Calculated properties

Task: estimate the r2SCAN-D4/SMD//B3LYP-D4 result for the wet-etch step in which aqueous HF2⁻ breaks the Ta-O bond of the Ta2O5 cluster model TaO(OH)2-OTaO(OH)2 (no further explicit waters, etchant at 1 mol/L, a path on which the metal first binds the new group) (remark: this method missed its lab check; rough, as its top isn't a saddle; the metal has fewer neighbors than in many solids, so may react far more easily than its film; the metal may hold too few waters; with so few waters the barrier may be far off; ωB97M-V's barriers on metals are below measured ones; forms with a further bridge, which can be much lower, were left out).
Answer: overall free-energy barrier ΔG‡ (25 °C, largest climb from the reactants or any earlier minimum) 48.4 kJ/mol and log10 of the reaction rate per bond in 1/s from the Eyring equation at 25 °C with 1 M etchant 4.3